{"compound": "MnNiO2", "space_group": "R-3m", "method": "r²SCAN+U fit to orders", "width of the magnon spectrum from mapping the energies of magnetic orders onto a spin model [meV]": 93, "θ_CW (fit to energies of magnetic configurations) [K]": -359, "spin-wave velocity (total-energy mapping) [km/s]": 19.0, "MFA antiferromagnetic transition temperature T_N by energy-mapping analysis [K]": 381}